Computed values

Calculations on CeCuS₂ in P2₁/c (at 300 K) with DFT (r2SCAN) yield a lattice thermal conductivity (a) of 1.1 W/(m K), a lattice thermal conductivity (b) of 1.1 W/(m K) and a lattice thermal conductivity (c) of 1.1 W/(m K). Calculations on Ca₂Ti₃O₈ in C2/m with DFT (r2SCAN) yield a highest polar longitudinal frequency of 756 cm-1. With DFT (r2SCAN), we obtain for NaZnMoO₄(OH) in Pnma a highest mode slope of -9.8 cm-1/GPa, a highest mode Gruneisen parameter of -0.17, a least Gruneisen parameter of modes from 50 cm-1 of -1.1 and a bulk modulus of 62 GPa. With r2SCAN+rVV10, we obtain for InGeSe₃ in P3̄1m a highest phonon frequency of 326 cm-1, a mean phonon frequency of 148 cm-1, a Debye temperature of the mean phonon frequency of 284 K, a widest phonon gap of 41 cm-1, a zero point energy of 27.5 meV/atom and an isochoric specific heat at 298 K of 0.279 J/(g K).